Computed values

Ti2N (dititanium nitride) (P4_2/mnm), Co dissolved, rich limits from the elemental reference phases or the onset of spontaneous vacancy formation, neglecting secondary compound phases by RPBE on r2SCAN geometries (remark: the same calculation in r2SCAN missed its lab check) -> Q (V_Ti mechanism, equilibrium, Ti-rich, from the most stable site) 5.71 eV, N-rich equilibrium activation enthalpy of diffusion via V_Ti, with its most stable site as the zero of energy 3.40 eV
Ti5Si3 (pentatitanium trisilicide) (P6_3/mcm), Pt dissolved, rich limits from the elemental reference phases or the onset of spontaneous vacancy formation, neglecting secondary compound phases by optB86b-vdW on r2SCAN geometries (remark: the same calculation in r2SCAN missed its lab check; a lower electronic state may exist; this route is in doubt) -> Q (V_Ti mechanism, equilibrium, Ti-rich, from the most stable site) 7.03 eV, Si-rich equilibrium activation enthalpy of diffusion via V_Ti, with its most stable site as the zero of energy 3.80 eV